* Br3F (Cmc21), at 4 gigapascals: r2SCAN+D4 computed direct gap Eg,dir 1.755 eV
* LiGaSe2 (lithium selenogallate) (P3m1): MS-PBEl computed direct gap Eg,dir 0.334 eV [experimental value: LiGaSe2 (Pna21): band gap = 3.34 eV (single crystal, 298 K)]
* Ba2OTe (P4/nmm), on the lattice of Sr2OTe: CAM-B3LYP computed direct gap Eg,dir 5.102 eV [experimental value: unstrained Ba2OTe (P4/nmm): optical gap = 3.0 eV (approximate value)]
* NaAgPtBr6 (P312): r2SCAN+rVV10 computed direct gap Eg,dir 0.937 eV